Calculated properties

Compound, Space group, Case, Theory, Remark, me* [m_0]
Ba3SrZr2Hf2O12, I4mm, -, DFT (r2SCAN), -, 0.52
OsSbSe, P2₁/c, -, DFT (PBEsol), doubtful, 0.61
tungsten molybdenum oxide WMoO₆, -, "nanosheet, in-plane εxx = εyy = -2%", DFT (r2SCAN), -, 0.41
SbSCl, Pnma, -, rev-vdW-DF2, -, 0.71
Li2S, Fm-3m, on the lattice of Li2Se, PBE+D4, -, 0.43
cubic CaTiO₃, Pm3̄m, -, DFT (r2SCAN), -, 0.58
wurtzite AlN, P6₃mc, uniaxial [0001] strain of +1%, DFT (PBE), -, 0.30
Cs₂TeSe₂, Cmc2₁, uniaxial [010] strain of +1.6%, PW91, -, 0.55
scandium gallium aluminum arsenide Sc₂GaAl₂As₅, Imm2, -, DFT-LDA, -, 0.87
scandium gallium aluminum nitride ScGaAlN₃, I4mm, (001) in-plane biaxial strain of -2%, revPBE, doubtful, 0.25
chalcopyrite CdGeP₂, I4̄2d, -, DFT (PBEsol), -, 0.07
MgCd₂STe₂, Imm2, -, DFT (PBE), -, 0.11
Pb₂CuTeO₆, I4/m, (001) in-plane biaxial strain of +2%, DFT (r2SCAN), -, 1.17
Zr₂TiGeO₈, Cm, (100) in-plane biaxial strain of +3%, DFT (PBEsol), -, 1.29
magnesium tin zinc oxide MgSnZnO₃, P3m1, -, DFT (PBE), -, 0.33
zirconium sulfide ZrS₂, Pca2₁, uniaxial [100] strain of -0.75%, DFT (r2SCAN), -, 1.01